Calculations on monoclinic Sr8Hf7VN16(12-1) surface (C2/m) with PBEsol (remark: perhaps lowered by a distortion) yield a surface energy γ of 0.7 J m⁻².
With r2SCAN, we obtain for rhombohedral YZrCo7(01-15) surface (R-3m) a surface energy γ of 2.2 J m⁻².
Calculations on rhombohedral Ca2Mg2Ga15(0001) surface (R-3m) (another termination) with r2SCAN yield a surface energy γ of 0.6 J m⁻².
Calculations on triclinic Y16Al15VO48(1-11) surface (P-1) with r2SCAN yield a surface energy γ of 1.6 J m⁻².
With r2SCAN, we obtain for orthorhombic Co5Ga3(010) surface (Cmmm) a surface energy γ of 1.8 J m⁻².
Calculations on the (10-1) surface of Nb3WMo6 (P21/m) with r2SCAN yield a surface energy γ of 3.2 J m⁻².
With r2SCAN, we obtain for orthorhombic ordered BaCd0.125Zn1.875O3(010) surface (Fmm2) a surface energy γ of 1.1 J m⁻².
Calculations on tetragonal CuZn2AlSe4(100) surface (I-4) with r2SCAN yield a surface energy γ of 0.8 J m⁻².
With r2SCAN+rVV10, we obtain for triclinic ScInS3(001) surface (P-1) a surface energy γ of 0.1 J m⁻².
With r2SCAN, we obtain for the (101) surface of SrMgSn (Pnma) a surface energy γ of 0.7 J m⁻².
Calculations on the (13-41) surface of Ga3O3(AsO4) (R3m) with r2SCAN yield a surface energy γ of 1.4 J m⁻².
With r2SCAN, we obtain for rhombohedral Fe8Al(11-20) surface (R-3) a surface energy γ of 2.6 J m⁻².
With r2SCAN, we obtain for tetragonal Nb5Ge3(310) surface a surface energy γ of 2.2 J m⁻².
With r2SCAN, we obtain for trigonal Ir3InGa2(11-20) surface (P-3m1) a surface energy γ of 1.2 J m⁻².
Calculations on cubic Fe7Co(110) surface (Im-3m) with r2SCAN yield a surface energy γ of 2.6 J m⁻².
Calculations on monoclinic NiSnP(100) surface (P2_1/c) (NSP calculation) with r2SCAN yield a surface energy γ of 0.8 J m⁻².
With r2SCAN, we obtain for triclinic Y17Bi6InO36(120) surface (P1) a surface energy γ of 0.9 J m⁻².
With r2SCAN+rVV10, we obtain for tetragonal Cu16Mg7PdGe8Te32(101) surface (I-42m) a surface energy γ of 0.6 J m⁻².
Calculations on the (100) surface of AgIn (Pnma) with RPBE yield a surface energy γ of 0.3 J m⁻².
Calculations on the (11-2) surface of Sr2PdTl3 (Cm) with r2SCAN yield a surface energy γ of 0.6 J m⁻².
With r2SCAN, we obtain for monoclinic AuSn7Ge16O48(001) surface (C2) a surface energy γ of 0.8 J m⁻².
Calculations on C15 HfW2(311) surface with r2SCAN yield a surface energy γ of 3.2 J m⁻².
Calculations on monoclinic ordered ZnSnSb0.5As1.5(201) surface (C2) with r2SCAN+rVV10 yield a surface energy γ of 0.8 J m⁻².
Calculations on trigonal Ba3FeNb2O9(11-2) surface (P-3m1) with r2SCAN yield a surface energy γ of 0.9 J m⁻².
Calculations on trigonal Ca2GdO3(0001) surface (P-3m1) with r2SCAN yield a surface energy γ of 1.1 J m⁻².
With r2SCAN, we obtain for orthorhombic TiSnO4(130) surface (Cmmm) a surface energy γ of 1.3 J m⁻².
Calculations on the (112) surface of Fe3Pt4Al (Pmmm) with r2SCAN yield a surface energy γ of 1.6 J m⁻².
With r2SCAN, we obtain for orthorhombic ruthenium ditelluride(001) surface a surface energy γ of 1.1 J m⁻².
Calculations on tetragonal Ag2InBSe4(100) surface (I-4) with r2SCAN+rVV10 yield a surface energy γ of 0.7 J m⁻².
Calculations on the (221) surface of Tb3AlC (Pm-3m) with r2SCAN+rVV10 yield a surface energy γ of 1.6 J m⁻².
Calculations on monoclinic Ca3CuAg(101) surface (P2_1/m) with r2SCAN+rVV10 yield a surface energy γ of 0.7 J m⁻².
With r2SCAN, we obtain for cubic V6MnSi(312) surface (Pm-3) a surface energy γ of 2.8 J m⁻².